{"formula": "trisilylamine adsorbed on bare bixbyite In2O3(111)", "case": "coverage 0.56 per nm², intact", "xc": "r2SCAN+rVV10", "remark": "at best metastable, as a reacted form is lower in r2SCAN+rVV10", "deformation energy of the surface [eV]": 0.31, "deformation energy of the adsorbate [eV]": 1.65, "interaction energy of the deformed adsorbate and surface [eV]": -3.38, "nonlocal dispersion term of the adsorption energy [eV]": -0.54}
{"formula": "MoOCl4/Ge(100)-p(2×2), clean surface with buckled dimers", "case": "coverage 0.78 per nm², intact", "xc": "r2SCAN+rVV10", "remark": "at best metastable, as a reacted form is lower in r2SCAN+rVV10", "deformation energy of the surface [eV]": 1.13, "deformation energy of the adsorbate [eV]": 0.96, "interaction energy of the deformed adsorbate and surface [eV]": -4.71, "nonlocal dispersion term of the adsorption energy [eV]": -0.51, "zero-point energy change on adsorption [eV]": 0.00, "highest harmonic wavenumber of the adsorbate [cm-1]": 1077}
{"formula": "Sn(NMe2)4 adsorbed on Si(111), with one Cl on each top Si atom", "case": "coverage 0.87 per nm², intact", "xc": "r2SCAN+rVV10", "deformation energy of the surface [eV]": 0.01, "deformation energy of the adsorbate [eV]": 0.12, "interaction energy of the deformed adsorbate and surface [eV]": -0.70, "nonlocal dispersion term of the adsorption energy [eV]": -0.52}
{"formula": "C2H6 on fluorinated r-SnO2(110) with terminal and bridging F densities of 4.7 and 4.7 nm⁻²", "case": "coverage 0.78 per nm², intact", "xc": "r2SCAN+rVV10", "deformation energy of the surface [eV]": 0.00, "deformation energy of the adsorbate [eV]": 0.00, "interaction energy of the deformed adsorbate and surface [eV]": -0.24, "nonlocal dispersion term of the adsorption energy [eV]": -0.16}
{"formula": "NH2/α-quartz SiO2(10-10) with 7.6 vicinal Si–OH groups per nm²", "case": "coverage 0.76 per nm², intact", "xc": "r2SCAN+rVV10", "deformation energy of the surface [eV]": 0.19, "deformation energy of the adsorbate [eV]": 0.01, "interaction energy of the deformed adsorbate and surface [eV]": -0.77, "nonlocal dispersion term of the adsorption energy [eV]": -0.10, "zero-point energy change on adsorption [eV]": 0.10, "highest harmonic wavenumber of the adsorbate [cm-1]": 3514}
{"formula": "Sn(NMe2)4 adsorbed on amorphous HfO2 with 6.7 F per nm²", "case": "coverage 0.84 per nm², intact", "xc": "r2SCAN+rVV10", "remark": "one small patch, and a learned potential made the glass; the surface is metastable, as it has a lower form", "deformation energy of the surface [eV]": 0.53, "deformation energy of the adsorbate [eV]": 0.66, "interaction energy of the deformed adsorbate and surface [eV]": -4.12, "nonlocal dispersion term of the adsorption energy [eV]": -1.00}
{"formula": "SiMe4 adsorbed on chlorinated rutile TiO2(110), with 2.6 terminal Cl and 2.6 bridging Cl per nm²", "case": "coverage 0.87 per nm², intact", "xc": "r2SCAN+rVV10", "remark": "at best metastable, as a reacted form is lower in r2SCAN+rVV10", "deformation energy of the surface [eV]": 0.11, "deformation energy of the adsorbate [eV]": 0.08, "interaction energy of the deformed adsorbate and surface [eV]": -0.83, "nonlocal dispersion term of the adsorption energy [eV]": -0.42}
{"formula": "Zr(NEtMe)4 adsorbed on bare Al(111)", "case": "coverage 0.69 per nm², intact", "xc": "r2SCAN+rVV10", "deformation energy of the surface [eV]": 0.59, "deformation energy of the adsorbate [eV]": 2.88, "interaction energy of the deformed adsorbate and surface [eV]": -5.16, "nonlocal dispersion term of the adsorption energy [eV]": -0.96}
{"formula": "SiMe3(NMe2) adsorbed on bare tetragonal SrTiO3(001), TiO2-ended", "case": "coverage 0.83 per nm², intact", "xc": "r2SCAN+rVV10", "remark": "the real surface's reconstruction is left out; at best metastable, as a reacted form is lower in r2SCAN+rVV10", "deformation energy of the surface [eV]": 0.23, "deformation energy of the adsorbate [eV]": 0.20, "interaction energy of the deformed adsorbate and surface [eV]": -2.04, "nonlocal dispersion term of the adsorption energy [eV]": -0.56}
{"formula": "SiMe3(NMe2) adsorbed on GaN(10-10), with one F on each top Ga and one H on each top N", "case": "coverage 1.01 per nm², intact", "xc": "r2SCAN+rVV10", "deformation energy of the surface [eV]": 0.02, "deformation energy of the adsorbate [eV]": 0.02, "interaction energy of the deformed adsorbate and surface [eV]": -0.76, "nonlocal dispersion term of the adsorption energy [eV]": -0.41}
{"formula": "pyridine adsorbed on amorphous Si3N4 with 4.3 F and 4.3 NH per nm²", "case": "coverage 0.86 per nm², intact", "xc": "r2SCAN+rVV10", "remark": "one small patch, and a learned potential made the glass; the surface is metastable, as it has a lower form", "deformation energy of the surface [eV]": 0.55, "deformation energy of the adsorbate [eV]": 0.03, "interaction energy of the deformed adsorbate and surface [eV]": -1.55, "nonlocal dispersion term of the adsorption energy [eV]": -0.32}
{"formula": "ZrCl4/GaP(110) adsorption system with a bare substrate", "case": "coverage 0.80 per nm², intact", "xc": "r2SCAN+rVV10", "deformation energy of the surface [eV]": 0.41, "deformation energy of the adsorbate [eV]": 1.20, "interaction energy of the deformed adsorbate and surface [eV]": -3.13, "nonlocal dispersion term of the adsorption energy [eV]": -0.45, "zero-point energy change on adsorption [eV]": 0.01, "highest harmonic wavenumber of the adsorbate [cm-1]": 386}
{"formula": "EtSH adsorbed on Cu(100), with half a layer of Cl in fourfold hollows (c(2×2))", "case": "coverage 0.99 per nm², intact", "xc": "r2SCAN+rVV10", "deformation energy of the surface [eV]": 0.00, "deformation energy of the adsorbate [eV]": 0.00, "interaction energy of the deformed adsorbate and surface [eV]": -0.31, "nonlocal dispersion term of the adsorption energy [eV]": -0.23}
{"formula": "SiH2Cl2/TaC(100) adsorption system with a bare substrate", "case": "coverage 0.78 per nm², intact", "xc": "r2SCAN+rVV10", "remark": "at best metastable, as a reacted form is lower in r2SCAN+rVV10", "deformation energy of the surface [eV]": 0.49, "deformation energy of the adsorbate [eV]": 2.65, "interaction energy of the deformed adsorbate and surface [eV]": -5.04, "nonlocal dispersion term of the adsorption energy [eV]": -0.48, "zero-point energy change on adsorption [eV]": 0.01, "highest harmonic wavenumber of the adsorbate [cm-1]": 1531}
{"formula": "Si(OEt)4 adsorbed on a free monolayer of WSe2", "case": "coverage 0.66 per nm², intact", "xc": "r2SCAN+rVV10", "deformation energy of the surface [eV]": 0.00, "deformation energy of the adsorbate [eV]": 0.09, "interaction energy of the deformed adsorbate and surface [eV]": -0.79, "nonlocal dispersion term of the adsorption energy [eV]": -0.60}
{"formula": "Ta(NtBu)(NEt2)3 adsorbed on bare Ti(0001)", "case": "coverage 0.64 per nm², intact", "xc": "r2SCAN+rVV10", "remark": "the slab's magnetism is unchecked; the slab's magnetism is probably much exaggerated; at best metastable, as a reacted form is lower in r2SCAN+rVV10", "deformation energy of the surface [eV]": 1.06, "deformation energy of the adsorbate [eV]": 4.54, "interaction energy of the deformed adsorbate and surface [eV]": -7.86, "nonlocal dispersion term of the adsorption energy [eV]": -1.59}
{"formula": "RuCp2 adsorbed on bare zinc-blende ZnS(110)", "case": "coverage 0.82 per nm², intact", "xc": "r2SCAN+rVV10", "deformation energy of the surface [eV]": 0.16, "deformation energy of the adsorbate [eV]": 0.05, "interaction energy of the deformed adsorbate and surface [eV]": -0.91, "nonlocal dispersion term of the adsorption energy [eV]": -0.43}
{"formula": "RuCp2 adsorbed on bare monoclinic ZrO2(001)", "case": "coverage 0.93 per nm², intact", "xc": "r2SCAN+rVV10", "remark": "the surface is metastable, as it has a lower form; a bond of the surface opens", "deformation energy of the surface [eV]": 0.48, "deformation energy of the adsorbate [eV]": 0.23, "interaction energy of the deformed adsorbate and surface [eV]": -1.99, "nonlocal dispersion term of the adsorption energy [eV]": -0.67}
{"formula": "EtOH adsorbed on AlN(0001), with three F for every four top Al atoms", "case": "coverage 1.00 per nm², intact", "xc": "r2SCAN+rVV10", "remark": "the slab has an unscreened polarization field; a bond of the surface opens", "deformation energy of the surface [eV]": 0.45, "deformation energy of the adsorbate [eV]": 0.11, "interaction energy of the deformed adsorbate and surface [eV]": -3.18, "nonlocal dispersion term of the adsorption energy [eV]": -0.23}
{"formula": "ClF3 adsorbate on dimerized Si0.5Ge0.5(100), 2×1 reconstruction, every dimer atom carrying exactly one Cl", "case": "coverage 0.82 per nm², intact", "xc": "r2SCAN+rVV10", "remark": "one random arrangement of the alloy; at best metastable, as a reacted form is lower in r2SCAN+rVV10", "deformation energy of the surface [eV]": 0.15, "deformation energy of the adsorbate [eV]": 0.16, "interaction energy of the deformed adsorbate and surface [eV]": -0.79, "nonlocal dispersion term of the adsorption energy [eV]": -0.25, "zero-point energy change on adsorption [eV]": 0.01, "highest harmonic wavenumber of the adsorbate [cm-1]": 660}
{"formula": "SiH2Cl2 adsorbed on TiN(111) terminated by a complete F layer on the sites of the next N layer", "case": "coverage 1.08 per nm², intact", "xc": "r2SCAN+rVV10", "remark": "an idealized termination", "deformation energy of the surface [eV]": 0.00, "deformation energy of the adsorbate [eV]": 0.00, "interaction energy of the deformed adsorbate and surface [eV]": -0.32, "nonlocal dispersion term of the adsorption energy [eV]": -0.25, "zero-point energy change on adsorption [eV]": 0.01, "highest harmonic wavenumber of the adsorbate [cm-1]": 2278}
{"formula": "WCl5 adsorbed on bare hexagonal La2O3(0001)", "case": "coverage 0.83 per nm², intact", "xc": "r2SCAN+rVV10", "deformation energy of the surface [eV]": 1.74, "deformation energy of the adsorbate [eV]": 1.31, "interaction energy of the deformed adsorbate and surface [eV]": -6.82, "nonlocal dispersion term of the adsorption energy [eV]": -0.62, "zero-point energy change on adsorption [eV]": 0.02, "highest harmonic wavenumber of the adsorbate [cm-1]": 380}
{"formula": "Si(OEt)4 adsorbed on hydroxylated β-Ga2O3(010), with 5.8 terminal OH and 5.8 bridging OH per nm²", "case": "coverage 0.73 per nm², intact", "xc": "r2SCAN+rVV10", "deformation energy of the surface [eV]": 0.23, "deformation energy of the adsorbate [eV]": 0.37, "interaction energy of the deformed adsorbate and surface [eV]": -1.78, "nonlocal dispersion term of the adsorption energy [eV]": -0.77}
{"formula": "SiMe3(NHSiMe3) adsorbed on a free monolayer of WS2", "case": "coverage 0.72 per nm², intact", "xc": "r2SCAN+rVV10", "deformation energy of the surface [eV]": 0.00, "deformation energy of the adsorbate [eV]": 0.04, "interaction energy of the deformed adsorbate and surface [eV]": -0.55, "nonlocal dispersion term of the adsorption energy [eV]": -0.47}